* Rb2H7P3O9 (P-1), holes: r2SCAN + SOC (remark: The holes are so heavy that they may hop rather than move in bands, which the calculation assumes) largest ratio of power factor to scattering time at 600 K 2.9 ×10¹⁰ W/(m K² s)